First-principles data

With RPBE + transition-state theory with r2SCAN vibrations, we obtain for niobium trialuminide [I4/mmm] (0.2 at.% excess Nb, D022 structure) (remark: the same calculation in r2SCAN missed its lab check on diffusion in compounds; leaves out a mechanism that could be faster; a lower path may exist) an activation energy for net-transport (non-tracer) diffusion of Nb in the basal plane at 300 °C of 2.32 eV, a log10 of the mass-transport (not tracer) diffusion coefficient of Nb in cm²/s at 100 °C in the basal plane of -35.5, a log10 of the mass-transport (not tracer) diffusion coefficient of Nb in cm²/s at 300 °C in the basal plane of -24.5 and a log10 of the mass-transport (not tracer) diffusion coefficient of Nb in cm²/s at 400 °C in the basal plane of -21.5.
Calculations on niobium disilicide [P6222] (stoichiometric crystal) with RPBE + transition-state theory with r2SCAN vibrations (remark: the same calculation in r2SCAN missed its lab check on diffusion in compounds; a lower path may exist) yield an activation energy for net-transport (non-tracer) diffusion of Nb in the basal plane at 300 °C of 6.16 eV, a log10 of the mass-transport (not tracer) diffusion coefficient of Nb in cm²/s at 100 °C in the basal plane of -83.0, a log10 of the mass-transport (not tracer) diffusion coefficient of Nb in cm²/s at 300 °C in the basal plane of -54.0 and a log10 of the mass-transport (not tracer) diffusion coefficient of Nb in cm²/s at 400 °C in the basal plane of -45.9.